crystal, symmetry, case, functional, remark, result
zinc-blende GaAs, F-43m, "Cl on As's site, charge +1, spin 1/2, about C3v symmetry, nucleus: As with 4 Ga at 2.45 Å, 6.16 Å from the atom with the most spin, mean of 3 alike", DD-PBE0 on HSE06 geometries, this charge is never the stable one, quadrupole coupling eQVzz/h of ⁷⁵As 2.58 MHz; net spin on the atom (in its Voronoi cell) 0.021 electrons
alpha-quartz silicon dioxide, -, "As_Si-H_i, charge +1, spin 1/2, about C1 symmetry, nucleus: As with 4 O at 1.71 to 2.20 Å, part of the defect and with the most spin", DFT-HSE06, this charge is never the stable one, quadrupole coupling eQVzz/h of ⁷⁵As -76.8 MHz; field-gradient asymmetry η 0.57; net spin on the atom (in its Voronoi cell) 0.401 electrons; net s spin on the atom (in its PAW sphere) 0.170 electrons; net p spin on the atom (in its PAW sphere) 0.126 electrons; net d spin on the atom (in its PAW sphere) 0.006 electrons
diamond cubic elemental silicon, #227, "As_Si-Zn_Si, charge 0, spin 1/2, about Cs symmetry, nucleus: As with 3 Si at 2.39 Å and 1 Zn at 2.45 Å, part of the defect, 3.93 Å from the atom with the most spin", PBEsol on HSE06 geometries, -, quadrupole coupling eQVzz/h of ⁷⁵As -93.7 MHz; net spin on the atom (in its Voronoi cell) 0.006 electrons